1. intermediate species in the vapor-phase oxidative addition Pt(CH$_{3}$)$_{2}$ + PH$_{3}$ → PtH(CH$_{3}$)$_{2}$(PH$_{2}$), 2S+1 = 1, both reactant-side and product-side bonds present: PW6B95-D3(BJ)//ωB97X-D3(BJ) (remark: not checked against measurements; strong spin-orbit coupling is left out) enthalpy at 298 K with respect to the infinitely separated reactants -73.0 kJ mol⁻¹
2. product complex (PC) for the silylation WOF$_{4}$(g) + Si$_{2}$Cl$_{6}$(g) → WO(SiCl$_{3}$)F$_{3}$(g) + SiCl$_{3}$F(g), multiplicity: singlet: PBE0-D3(BJ)//ωB97X-D3(BJ) (remark: not checked against measurements) enthalpy at 298 K with respect to the infinitely separated reactants -22.6 kJ mol⁻¹
3. precursor complex in the gas-phase ligand metathesis of TaH$_{2}$Br$_{3}$ with BH$_{3}$ giving TaH$_{3}$Br$_{2}$ and BH$_{2}$Br, multiplicity: singlet: PW6B95-D3(BJ)//ωB97X-D3(BJ) (remark: not checked against measurements) enthalpy at 298 K with respect to the infinitely separated reactants -171.3 kJ mol⁻¹
4. reactant-side complex (gas-phase ligand exchange, RhCl₃ + SiH₃N(CH₃)₂ → Rh(N(CH₃)₂)Cl₂ + SiH₃Cl), singlet state: ωB97M-V//ωB97X-D3(BJ) (remark: not checked against measurements; a ground state's spin is unsure) enthalpy at 298 K with respect to the infinitely separated reactants -179.0 kJ mol⁻¹
5. product complex of the gas-phase ligand exchange Al(CH3)F2 + Al(CH3)3 → Al(CH3)2F + Al(CH3)2F, multiplicity: singlet: PBE0-D3(BJ)//ωB97X-D3(BJ) (remark: not checked against measurements) enthalpy at 298 K with respect to the infinitely separated reactants -194.1 kJ mol⁻¹
6. reactant complex of the gas-phase abstraction Mo((CH3)3CN)2Cl2 + OH → Mo(CH3C(CH2)(CH3)N)((CH3)3CN)Cl2 + H2O, S = 1/2: ωB97M-V//ωB97X-D3(BJ) (remark: not checked against measurements) enthalpy at 298 K with respect to the infinitely separated reactants -117.2 kJ mol⁻¹
7. precursor complex in the gas-phase ligand metathesis of ScBr$_{3}$ with BCl$_{3}$ giving ScBr$_{2}$Cl and BBrCl$_{2}$, multiplicity: singlet: ωB97M-V//ωB97X-D3(BJ) (remark: not checked against measurements) enthalpy at 298 K with respect to the infinitely separated reactants -53.9 kJ mol⁻¹
8. reactant complex of the gas-phase protolysis Ru(acac)2(CO)2 + H2O2 → Ru(acac)(OOH)(CO)2 + Hacac, singlet; Hacac: acetylacetone (enol), acac: acetylacetonate: ωB97M-V//ωB97X-D3(BJ) (remark: not checked against measurements) enthalpy at 298 K with respect to the infinitely separated reactants -44.5 kJ mol⁻¹
9. the reactant complex of the gas-phase silylation InF3 + SiHCl3 → In(SiCl3)F2 + HF, singlet: PBE0-D3(BJ)//ωB97X-D3(BJ) (remark: not checked against measurements) enthalpy at 298 K with respect to the infinitely separated reactants -44.0 kJ mol⁻¹
10. the reactant complex of the gas-phase oxidative addition Ru(chd)(CO)2 + PH3 → RuH(PH2)(chd)(CO)2, singlet; chd: 1,3-cyclohexadiene: r2SCAN-D4//ωB97X-D3(BJ) (remark: not checked against measurements) enthalpy at 298 K with respect to the infinitely separated reactants -150.1 kJ mol⁻¹
11. pre-reaction complex of the gas-phase protolysis NbBr$_{5}$ + H$_{2}$O$_{2}$ → Nb(OOH)Br$_{4}$ + HBr, multiplicity: singlet: PW6B95-D3(BJ)//ωB97X-D3(BJ) (remark: not checked against measurements) enthalpy at 298 K with respect to the infinitely separated reactants -58.4 kJ mol⁻¹
12. reactant complex of the gas-phase ligand exchange Ir(EtCp)(CO)2 + AlCl3 → IrCl(CO)2 + Al(EtCp)Cl2, multiplicity: singlet: r2SCAN-D4//ωB97X-D3(BJ) (remark: not checked against measurements) enthalpy at 298 K with respect to the infinitely separated reactants -125.8 kJ mol⁻¹
13. reactant complex of the gas-phase abstraction Ti(CH3)2Cp2 + H → Ti(CH2)(CH3)Cp2 + H2, S = 1/2: r2SCAN-D4//ωB97X-D3(BJ) (remark: not checked against measurements) enthalpy at 298 K with respect to the infinitely separated reactants -2.2 kJ mol⁻¹
14. reactant adduct of the vapor-phase abstraction step Al(C$_{2}$H$_{5}$)$_{3}$ + H → Al(CH$_{3}$CH)(C$_{2}$H$_{5}$)$_{2}$ + H$_{2}$, S = 1/2: ωB97M-V//ωB97X-D3(BJ) (remark: not checked against measurements) enthalpy at 298 K with respect to the infinitely separated reactants -71.6 kJ mol⁻¹
15. pre-reaction complex of the gas-phase protolysis MoO$_{2}$(NH$_{2}$)Br + NH$_{3}$ → MoO$_{2}$(NH$_{2}$)$_{2}$ + HBr, multiplicity: singlet: ωB97M-V//ωB97X-D3(BJ) (remark: not checked against measurements) enthalpy at 298 K with respect to the infinitely separated reactants -54.5 kJ mol⁻¹
16. precursor complex in the gas-phase ligand metathesis of PtF$_{6}$ with SiH$_{2}$Cl$_{2}$ giving PtClF$_{5}$ and SiH$_{2}$ClF, triplet state: PW6B95-D3(BJ)//ωB97X-D3(BJ) (remark: not checked against measurements; strong spin-orbit coupling is left out) enthalpy at 298 K with respect to the infinitely separated reactants -103.4 kJ mol⁻¹
17. product complex for the gas-phase protonolysis reaction Rh(CH$_{2}$CHCH$_{2}$)$_{3}$ + CH$_{3}$SH → Rh(CH$_{2}$CHCH$_{2}$)$_{2}$(CH$_{3}$S) + CH$_{3}$CHCH$_{2}$, multiplicity: singlet: ωB97M-V//ωB97X-D3(BJ) (remark: not checked against measurements) enthalpy at 298 K with respect to the infinitely separated reactants -61.2 kJ mol⁻¹
18. product complex of the gas-phase silylation Ru(Me-amd)2(CO)2 + SiH2Cl2 → Ru(Me-amd)(SiHCl2)(CO)2 + HMe-amd, singlet; HMe-amd: N,N'-dimethylacetamidine, Me-amd: N,N'-dimethylacetamidinate: r2SCAN-D4//ωB97X-D3(BJ) (remark: not checked against measurements) enthalpy at 298 K with respect to the infinitely separated reactants -135.0 kJ mol⁻¹
19. reactant complex of the gas-phase protolysis Ru(Me-amd)2(CO)2 + H2O2 → Ru(Me-amd)(OOH)(CO)2 + HMe-amd, singlet; HMe-amd: N,N'-dimethylacetamidine, Me-amd: N,N'-dimethylacetamidinate: r2SCAN-D4//ωB97X-D3(BJ) (remark: not checked against measurements) enthalpy at 298 K with respect to the infinitely separated reactants -37.9 kJ mol⁻¹
20. product complex of the vapor-phase ligand redistribution ZrH$_{3}$F + SiH$_{4}$ → ZrH$_{4}$ + SiH$_{3}$F, multiplicity: singlet: PBE0-D3(BJ)//ωB97X-D3(BJ) (remark: not checked against measurements) enthalpy at 298 K with respect to the infinitely separated reactants 46.2 kJ mol⁻¹
21. the product complex of the gas-phase protolysis RhF5I + HI → RhF4I2 + HF, doublet: PBE0-D3(BJ)//ωB97X-D3(BJ) (remark: not checked against measurements; spin-contaminated; a ground state's spin is unsure) enthalpy at 298 K with respect to the infinitely separated reactants -217.2 kJ mol⁻¹
22. complex formed between MoI$_{4}$ and SiCl$_{3}$ prior to the gas-phase abstraction yielding MoI$_{3}$ and SiCl$_{3}$I, quartet electronic state: ωB97M-V//ωB97X-D3(BJ) (remark: not checked against measurements) enthalpy at 298 K with respect to the infinitely separated reactants -65.1 kJ mol⁻¹
23. product complex of the gas-phase protolysis MgCp2 + HCOOH → Mg(HCOO)Cp + CpH, multiplicity: singlet: r2SCAN-D4//ωB97X-D3(BJ) (remark: not checked against measurements) enthalpy at 298 K with respect to the infinitely separated reactants -99.4 kJ mol⁻¹
24. encounter complex of Ta(CH$_{3}$)$_{3}$Cl$_{2}$ and CH$_{3}$C(O)OH in the gas-phase protolysis yielding Ta(CH$_{3}$C(O)O)(CH$_{3}$)$_{2}$Cl$_{2}$ and CH$_{4}$, multiplicity: singlet: ωB97M-V//ωB97X-D3(BJ) (remark: not checked against measurements) enthalpy at 298 K with respect to the infinitely separated reactants -45.8 kJ mol⁻¹